{"formula": "Nb4CN", "sg": "Cmmm", "case": "keeping the Hf4CN lattice", "xc": "r²SCAN+D3(BJ)-ATM", "calculated band gap [eV]": 0.00}
{"formula": "ZnBa2O2Cl2", "sg": "C2/m", "xc": "TPSS", "calculated band gap [eV]": 4.13}
{"formula": "In6Ir", "sg": "P4/mmm", "case": "biaxially strained by +3% in the (110) plane", "xc": "PBEsol", "calculated band gap [eV]": 0.00}
{"formula": "Al3V2", "sg": "C2/m", "case": "+2% [001] uniaxial strain", "xc": "HSE06", "calculated band gap [eV]": 0.00}